Computed values

1. GdCoTeO6 [P-31c]: r2SCAN + SOC Gd orbital moment for magnetization along the c axis 0.015 μ_B, Gd orbital magnetic moment (spin quantization axis along [1 −1 0]) 0.017 μ_B
2. Ti5NbAl6 [Immm]: r2SCAN meta-GGA θCW -12 K
3. Ba2BN2F [Pnma], Si on B's site: r2SCAN with HSE06 band edges E_CBM - E(-/2-) 0.15 eV
4. Ca2Ge7O16 [P-4b2], holes: r2SCAN + SOC (remark: The holes are so heavy that they may hop rather than move in bands, which the calculation assumes) maximum S²σ/τ at room temperature 6.7 ×10¹⁰ W/(m K² s)